Computed values

With DFT (r2SCAN), we obtain for orthorhombic MgCdZn$_{2}$O$_{4}$ (Cmmm) a lattice parameter along the a axis of 6.215 angstrom, a unit cell dimension b of 8.736 angstrom and a unit-cell edge length c of 3.081 angstrom.

With DFT (r2SCAN), we obtain for a substitutional Pt impurity at the Ag site in rhombohedral Ba$_{4}$Ag$_{2}$Ga (R$\bar{3}$m) (1 in 8) a substitution energy E$_{sub}$ of -1.21 eV.

With rVV10, we obtain for rhombohedral YZnPS (R$\bar{3}$m) an electron effective mass of 0.16 m_0.

Calculations on the (010) surface of SrCaGa2 (Amm2) (6.2 Å film) with DFT (r2SCAN) (remark: doubtful: it includes the strain energy of another functional's geometry) yield a surface energy γ of 0.69 J/m2.